Computed values

compound, symmetry, functional, result, measured
rock-salt AgCl, No. 225, r²SCAN, mass density 5.58 g/cc; decomposition energy (negative if stable) -57 meV atom⁻¹, "density 5.589 g/cm³ (rock salt, 293 K, X-ray)"
K2Tl2Ni3Cl10, C2/m, r2SCAN+U, mass density 3.97 g/cc; decomposition energy (negative if stable) 9 meV atom⁻¹, -
bixbyite-type Fe2O3, -, r2SCAN+U, mass density 5.07 g/cc; decomposition energy (negative if stable) 39 meV atom⁻¹, "Fe2O3 (hexagonal, R-3c): density 5.25 g/cm³ (298 K)"
Sn3Ag2RhLu3, No. 189, r²SCAN, mass density 10.29 g/cc; cohesive energy 4.41 eV/atom; DOS at the Fermi level 0.276 per eV per atom, -
Sc2Se3, No. 70, r²SCAN, mass density 4.48 g/cc; cohesive energy 5.10 eV/atom, "density 4.55 g/cm³ (Sc2S3 type, orthorhombic, 298 K), cohesive energy 4.91 eV per atom (heats of formation)"
TaFeMn2O6, No. 146, r²SCAN, mass density 6.61 g/cc; cohesive energy 5.93 eV/atom, -
LiMnRuCl6, C2, r2SCAN+U+rVV10, mass density 3.24 g/cc; decomposition energy (negative if stable) 2 meV atom⁻¹, -
Be2CaSi2O7, No. 31, r²SCAN, mass density 2.99 g/cc; decomposition energy (negative if stable) 49 meV atom⁻¹; cohesive energy 6.32 eV/atom, -
VMnS2, No. 186, r²SCAN, mass density 4.26 g/cc; decomposition energy (negative if stable) 46 meV atom⁻¹; cohesive energy 4.63 eV/atom, -
MnNi2MgO4, No. 3, r2SCAN+U, mass density 5.63 g/cc; decomposition energy (negative if stable) 17 meV atom⁻¹, -
B2 BeRh, -, r²SCAN, mass density 8.80 g/cc; decomposition energy (negative if stable) -70 meV atom⁻¹; cohesive energy 5.25 eV/atom; DOS at the Fermi level 0.62 per eV per atom, density 9.036 g/cm³ (X-ray density)
Mn2LuB2, No. 139, r²SCAN, mass density 8.70 g/cc; decomposition energy (negative if stable) 24 meV atom⁻¹; cohesive energy 5.08 eV/atom; DOS at the Fermi level 0.40 per eV per atom, -